Simulation summary

compound & symmetry & system & expt. & theory & remark & result \\
\hline
hexagonal Cs$_{3}$Rb$_{3}$CoO$_{4}$ & No. 186 & - & - & PBE+U & - & magnetic moment per atom 0.0 μB per atom \\
AgLiCl2 & R-3m & -1% uniaxial strain along [0001] & - & MACE-MPA-0+D3(BJ) (machine-learned potential) & - & softest optical mode frequency at q = 0 (negative if unstable) 75.96 1/cm \\
rock-salt silver(I) chloride & No. 225 & - & electron mass = 0.43 m_e (polaron mass, cyclotron resonance) & PBE & - & m$_{e}$* 0.27 m₀ \\
tetragonal La$_{3}$FeAl$_{2}$O$_{9}$ & No. 123 & - & - & PBE & - & mean atomic volume 11 A^3/atom \\
Ni3Si & Pm-3m & at 2.5 GPa & Ni3Si (Pm-3m) at ambient pressure: band gap = 0 eV (metallic, no gap) & r2SCAN & - & calculated E$_{gap}$ 0.0 eV \\
trigonal SnPBr & No. 156 & - & - & r2SCAN & - & calculated E$_{gap}$ 0.9 eV \\
L10 FeNi & No. 123 & -2% [110] uniaxial strain & unstrained Fe0.5Ni0.5 (alloy, Fm-3m): saturation moment per atom = 1.56 μB (single crystal, 300 K, disordered, volume magnetization) & LDA & - & magnetic moment per atom 1.5 μB per atom \\
orthorhombic Mg$_{2}$CuO$_{3}$ & No. 71 & - & - & PBEsol & - & heat of formation -1.8 eV atom⁻¹ \\
L12 MnNi$_{3}$ & - & - & saturation moment per atom = 1.1 μB (Cu3Au type, 0 K, ordered) & PBEsol & - & magnetic moment per atom 1.2 μB per atom \\
SiO2 & Pna21 & +1.5% uniaxial strain along [001] & - & MACE-MPA-0 (machine-learned potential) & - & E(ε) − E(0) 0.736 meV atom⁻¹; tension-positive uniaxial stress 0.968 GPa \\
trigonal Pb$_{3}$Se$_{2}$Te & No. 164 & ε$_{biax}$ = +1.5% in the (0001) plane & - & GFN1-xTB (tight binding) & without LO-TO splitting & highest-frequency Γ mode without LO–TO splitting 183 1/cm \\
Mn2FeNi & P2/m & - & - & PBE & doubtful & magnetic moment per atom 0.5 μB per atom \\
hexagonal MgCr$_{6}$Al$_{2}$GaAs$_{3}$ & No. 187 & ε$_{biax}$ = -0.5% in the (0001) plane & - & LDA & - & electronic density of states near the Fermi level (within about 0.4 eV) 0.728 states/eV per atom \\
tetragonal Al$_{4}$P$_{2}$AsSb & No. 111 & under uniaxial strain of -3.6% in the [110] direction, other dimensions fixed & - & MACE-MPA-0 (machine-learned potential) & - & softest optical mode frequency at q = 0 (negative if unstable) 83.00 1/cm \\
trigonal MgZn$_{2}$S$_{2}$Se & No. 156 & - & - & PBE & - & cell parameter a 3.966 Å; cell length c 9.807 Å; mass density 3.707 g/cm^3; average distance from each atom to its closest neighbor 2.410 Å \\
1T-TiTe2 & P-3m1 & -2.4% biaxial strain in the (0001) plane & - & vdW-DF2 & - & softest optical mode frequency at q = 0 (negative if unstable) 87.93 1/cm \\
LuInO3 & R-3c & - & - & PBEsol & - & calculated minimum vertical band gap 1.349 eV \\
trigonal Al$_{3}$As$_{2}$Sb & No. 156 & - & - & PBEsol & - & softest optical mode frequency at q = 0 (negative if unstable) 35.28 1/cm \\
tetragonal LiCdAsO$_{4}$ & No. 82 & - & - & PBE & - & calculated minimum vertical band gap 3.003 eV \\
triclinic ordered Hf$_{0.75}$Zr$_{0.25}$O$_{2}$ & No. 1 & under +1.5% shear between [010] and [001] & - & r2SCAN & - & average distance from each atom to its closest neighbor 2.070 Å; d$_{min}$(O–first shell) 2.030 Å; longest O–neighbour distance in the first coordination sphere 2.276 Å \\
Pt8In2Bi & P4/mmm & - & - & PET-OMAD-S (machine-learned potential) & - & elastic tensor component C$_{44}$ 52.64 GPa; Poisson's ratio ν$_{H}$ in the Hill approximation 0.373; longitudinal wave velocity of the polycrystalline aggregate 3.730 km/s; aggregate shear-wave velocity V$_{S}$ 1.678 km/s; θ$_{D}$ from the mean sound velocity 218.5 K \\
MgHgO2 & P3m1 & - & - & PBEsol & - & VRH shear modulus G 16.38 GPa; Young's modulus (Voigt–Reuss–Hill average) 46.59 GPa; elastic tensor component C$_{11}$ 117.1 GPa; elastic tensor component C$_{12}$ 75.85 GPa; elastic tensor component C$_{13}$ 84.02 GPa; elastic tensor component C$_{33}$ 214.4 GPa \\
trigonal TaTi$_{3}$Se$_{8}$ & No. 164 & - & - & PBE+D3(BJ) & - & heat of formation -1.0 eV atom⁻¹ \\
orthorhombic GeWO$_{5}$ & No. 38 & - & - & PBEsol & - & electronic density of states near the Fermi level (within about 0.2 eV) 0.120 states/eV per atom \\
MgCdZn2O4 & Pm & +2% uniaxial strain along [001], other dimensions held & - & HSE06@PBE & - & calculated E$_{gap}$ 2.3 eV \\
trigonal HfSSe & No. 156 & - & - & PBE0@PBE & - & calculated minimum vertical band gap 3.213 eV \\
Ba2PtAuAs2 & P-6m2 & -1.5% biaxial strain in the (11-20) plane & - & PBE & - & electronic density of states near the Fermi level (within about 0.2 eV) 0.373 states/eV per atom; mean in-plane normal stress in the tension-positive convention -1.519 GPa \\
monoclinic InAl$_{3}$NAs$_{3}$ & No. 8 & ε$_{biax}$ = +2% in the (001) plane & - & PBEsol & - & calculated minimum vertical band gap 0.545 eV \\
trigonal Zn$_{4}$S$_{2}$SeTe & No. 156 & - & - & PBE & - & bulk elastic modulus 57 GPa \\
monoclinic Li$_{2}$VO$_{2}$ & No. 12 & - & - & CHGNet 0.3.0 (machine-learned potential) & doubtful & mean atomic volume 9 A^3/atom \\
tetragonal FeCo$_{6}$Pt$_{7}$ & No. 123 & - & - & PBE & - & heat of formation -0.1 eV atom⁻¹ \\
molybdenum diselenide (MoSe$_{2}$) & - & 2D sheet & - & PBE & - & softest optical mode frequency at q = 0 (negative if unstable) 143.7 1/cm \\